- Ti₅VAg₈ (#65): r²SCAN (remark: not the ground state; doubtful: the cell and its end members may not have kept one structure) alloy formation enthalpy from the I4/mmm parent compounds Ti₃Ag₄ and V₃Ag₄ 13.24 meV per atom
- TiV₂Ag₄ (#107): r²SCAN (remark: doubtful: the cell and its end members may not have kept one structure) alloy formation enthalpy from the I4/mmm parent compounds Ti₃Ag₄ and V₃Ag₄ 36.50 meV per atom